First-principles data

At the rev-vdW-DF2 level, Sc3Rh2Ag (P4/mmm) shows an enthalpy of formation of -0.79 eV/atom. At the PET-OMat-S (machine-learned potential) level, AlGaTe$_3$ (Cc) (under biaxial strain of +2% in the (100) plane, other dimensions fixed) (remark: without LO-TO splitting) shows a maximum zone-center phonon frequency (no LO-TO splitting) of 318 cm^-1. At the LDA level, CrFeCoSn (F$\bar{4}$3m) shows a cell volume per atom of 12.4 Å3/atom. At the PBEsol level, ScGaAlN$_3$ (Imm2) shows an enthalpy of formation of -1.15 eV/atom. According to PET-MAD-S 1.6 (machine-learned potential), LiZrRhGe (F-43m) has a bulk modulus B$_0$ of 129 GPa. According to PBEsol, Ba2HFI2 (#115) has a total (electronic + ionic) dielectric constant of 9.7. At the r2SCAN level, ilmenite-type zinc metagermanate ((11$\bar{2}$0) biaxial strain, ε = +1.5%) shows a c-axis lattice parameter of 14.06 angstrom, a ρ of 6.145 g/cm3, an average nearest-neighbor distance ⟨d$_{NN}$⟩ of 1.898 angstrom, a min. O–1NN distance of 1.865 angstrom, a longest O–neighbour distance in the first coordination sphere of 2.017 angstrom and a strain perpendicular to the (11$\bar{2}$0) plane of -1.045 %. As measured, ZnGeO3 (ilmenite type, high-pressure phase, R-3) has a = 4.957, c = 13.86 Å. At the WC level, paramelaconite (Cu$_4$O$_3$) (remark: doubtful: it includes the strain energy of another functional's geometry) shows an enthalpy of formation of -0.55 eV/atom.